Computed values

[DFT-LDA] alpha-SnSe (space group Pnma): threshold energy for strong absorption (10 per micrometer) = 1.321 eV, R(589 nm) = 51.75 %, refractive index n (λ = 589 nm) = 4.845, k at 589 nm = 2.449, refractive index n (λ = 193 nm) = 0.863, k at 193 nm = 2.001; vs measured: refractive index 3.8 (at 589 nm)
[PBE0] LuTaS4 (space group P2/c): threshold energy for strong absorption (10 per micrometer) = 2.988 eV, R(589 nm) = 26.16 %, refractive index n (λ = 589 nm) = 3.094, k at 589 nm = 0.000, refractive index n (λ = 193 nm) = 2.559, k at 193 nm = 1.480
[r2SCAN+rVV10] TiSn4C5 (space group P3m1): threshold energy for strong absorption (10 per micrometer) = 2.307 eV, R(589 nm) = 33.64 %, refractive index n (λ = 589 nm) = 3.752, k at 589 nm = 0.187, refractive index n (λ = 193 nm) = 2.187, k at 193 nm = 2.134
[DD-PBE0] InAlCl6 (space group C2), uniaxial strain ε = +0.5% along [100]: threshold energy for strong absorption (10 per micrometer) = 6.887 eV, R(589 nm) = 7.269 %, refractive index n (λ = 589 nm) = 1.738, k at 589 nm = 0.000, refractive index n (λ = 193 nm) = 2.037, k at 193 nm = 0.000
[DFT (PBEsol)] BaAg2SnSe3Te (space group P1), -1% biaxial strain in the (001) plane: threshold energy for strong absorption (10 per micrometer) = 1.582 eV, R(589 nm) = 38.08 %, refractive index n (λ = 589 nm) = 3.924, k at 589 nm = 1.051, refractive index n (λ = 193 nm) = 1.416, k at 193 nm = 2.005
[DD-r2SCANH] chalcopyrite CdGeP2 (space group I-42d), +2.4% biaxial strain in the (110) plane, other dimensions held: threshold energy for strong absorption (10 per micrometer) = 2.221 eV, R(589 nm) = 36.61 %, refractive index n (λ = 589 nm) = 4.041, k at 589 nm = 0.293, refractive index n (λ = 193 nm) = 1.681, k at 193 nm = 2.570; vs measured: unstrained CdGeP2 (chalcopyrite, I-42d): refractive index 3.15 (at 10600 nm)
[DFT (r2SCAN)] Zn2Cd6S7Se (space group P3m1): threshold energy for strong absorption (10 per micrometer) = 3.288 eV, R(589 nm) = 19.40 %, refractive index n (λ = 589 nm) = 2.561, k at 589 nm = 0.171, refractive index n (λ = 193 nm) = 2.327, k at 193 nm = 1.417
[SCAN] Ag6Si2O7 (space group P2/c) (remark: doubtful: the cell may not be fully relaxed): threshold energy for strong absorption (10 per micrometer) = 2.116 eV, R(589 nm) = 19.31 %, k at 589 nm = 0.464
[RS-DDH] LiAgCrO4 (space group I-4), uniaxial strain ε = +3.6% along [001]: threshold energy for strong absorption (10 per micrometer) = 4.167 eV, R(589 nm) = 12.13 %, refractive index n (λ = 589 nm) = 2.069, k at 589 nm = 0.000, refractive index n (λ = 193 nm) = 1.922, k at 193 nm = 1.126
[SCAN0] BaHfSe3 (space group Amm2): threshold energy for strong absorption (10 per micrometer) = 2.568 eV, R(589 nm) = 26.59 %, refractive index n (λ = 589 nm) = 3.130, k at 589 nm = 0.000, refractive index n (λ = 193 nm) = 1.924, k at 193 nm = 1.657
[DFT (r2SCAN)] chalcopyrite CuBSe2 (space group I-42d), (001)-plane biaxial strain: -4.5%: threshold energy for strong absorption (10 per micrometer) = 2.661 eV, R(589 nm) = 30.83 %, refractive index n (λ = 589 nm) = 3.497, k at 589 nm = 0.000, refractive index n (λ = 193 nm) = 2.733, k at 193 nm = 1.679
[rVV10] C3H3BrO2 (space group Cmc21), at 1 gigapascals: threshold energy for strong absorption (10 per micrometer) = 2.716 eV, R(589 nm) = 15.09 %, refractive index n (λ = 589 nm) = 2.271, k at 589 nm = 0.000, refractive index n (λ = 193 nm) = 1.625, k at 193 nm = 0.358
[DSH] K2CaPbCl6 (space group Fm-3m): threshold energy for strong absorption (10 per micrometer) = 7.010 eV, R(589 nm) = 5.614 %, refractive index n (λ = 589 nm) = 1.621, k at 589 nm = 0.000, refractive index n (λ = 193 nm) = 1.960, k at 193 nm = 0.000
[hybrid DFT (HSE06)] CdMg3O4 (space group Pmm2): threshold energy for strong absorption (10 per micrometer) = 4.454 eV, R(589 nm) = 7.170 %, refractive index n (λ = 589 nm) = 1.731, k at 589 nm = 0.000, refractive index n (λ = 193 nm) = 1.763, k at 193 nm = 0.294
[CAM-B3LYP] Te2O2SeS (space group Pm), -2% biaxial strain in the (001) plane: threshold energy for strong absorption (10 per micrometer) = 5.686 eV, R(589 nm) = 18.90 %, refractive index n (λ = 589 nm) = 2.538, k at 589 nm = 0.000, refractive index n (λ = 193 nm) = 4.307, k at 193 nm = 1.477
[hybrid DFT (HSE06)] BiMoN3 (space group Ama2): threshold energy for strong absorption (10 per micrometer) = 2.062 eV, R(589 nm) = 39.89 %, refractive index n (λ = 589 nm) = 4.324, k at 589 nm = 0.656, refractive index n (λ = 193 nm) = 2.103, k at 193 nm = 1.947
[DD-r2SCANH] Cu2HgSiS4 (space group I-42m): threshold energy for strong absorption (10 per micrometer) = 2.466 eV, R(589 nm) = 25.27 %, refractive index n (λ = 589 nm) = 2.987, k at 589 nm = 0.303, refractive index n (λ = 193 nm) = 2.355, k at 193 nm = 1.420
[LAK] 2H-WTe2 (space group P63/mmc), at 3 GPa: threshold energy for strong absorption (10 per micrometer) = 1.546 eV, R(589 nm) = 41.49 %, refractive index n (λ = 589 nm) = 4.332, k at 589 nm = 1.089, refractive index n (λ = 193 nm) = 1.581, k at 193 nm = 2.371
[DD-r2SCANH] hexagonal LiO (space group P63/mmc), uniaxial strain ε = +0.75% along [1-100]: threshold energy for strong absorption (10 per micrometer) = 7.476 eV, R(589 nm) = 4.904 %, refractive index n (λ = 589 nm) = 1.569, k at 589 nm = 0.000, refractive index n (λ = 193 nm) = 1.744, k at 193 nm = 0.001
[MN15-L] ScHSSe (space group Cmc21): threshold energy for strong absorption (10 per micrometer) = 2.848 eV, R(589 nm) = 19.47 %, refractive index n (λ = 589 nm) = 2.580, k at 589 nm = 0.002, refractive index n (λ = 193 nm) = 1.724, k at 193 nm = 1.274
[DFT (PBEsol)] Zr2N2Te (space group Immm), (001)-plane biaxial strain: +1%: threshold energy for strong absorption (10 per micrometer) = 2.220 eV, R(589 nm) = 37.92 %, refractive index n (λ = 589 nm) = 4.180, k at 589 nm = 0.316, refractive index n (λ = 193 nm) = 2.192, k at 193 nm = 1.764
[DFT (r2SCAN)] CsICl6 (space group R-3), (0001)-plane biaxial strain: -4.5%: threshold energy for strong absorption (10 per micrometer) = 2.682 eV, refractive index n (λ = 589 nm) = 2.644, k at 589 nm = 0.000, refractive index n (λ = 193 nm) = 0.851, k at 193 nm = 0.000
[revM06] B8 BaO, (11-20)-plane biaxial strain: -0.8%: threshold energy for strong absorption (10 per micrometer) = 6.255 eV, R(589 nm) = 9.760 %, refractive index n (λ = 589 nm) = 1.909, k at 589 nm = 0.000, refractive index n (λ = 193 nm) = 2.355, k at 193 nm = 0.162; vs measured: unstrained BaO (Fm-3m): refractive index 1.98 (at 589 nm, made by fusion)
[DFT (r2SCAN)] ZrSeTe (space group I212121), uniaxial strain ε = +0.5% along [010]: threshold energy for strong absorption (10 per micrometer) = 1.933 eV, R(589 nm) = 30.00 %, refractive index n (λ = 589 nm) = 3.341, k at 589 nm = 0.496, refractive index n (λ = 193 nm) = 1.538, k at 193 nm = 1.149